First-principles data

We ran r²SCAN on Na₃HTe (#194) and found that its cell volume per atom is 21.2 Å³/atom. When ZnAl2Se4 (I-4) (start: r²SCAN) is calculated with G0W0 from r²SCAN, the lowest direct Eg^QP (G0W0 from r2SCAN) is 3.92 eV and the direct QP gap minus fundamental QP gap (G_0W_0 from r2SCAN) is 0.00 eV. When it is measured, the band gap is 3.5 eV (single crystal, 298 K). When ZrSiS (#129) is calculated with anisotropic Eliashberg theory in r²SCAN, the anisotropic Migdal–Eliashberg critical temperature Tc calculated with r²SCAN is 0.0 K. When YSiBr (#164) is calculated with r²SCAN+rVV10, the formation energy per atom is -1.38 eV per atom.